1. Pb1 Se2 Sn3 Te2 (Cmmm): SG4 (remark: doubtful: the cell and its end members may not have kept one structure) PbSn3Te4–PbSn3Se4 mixing energy (Cmmm endmembers as reference) 41.81 meV per atom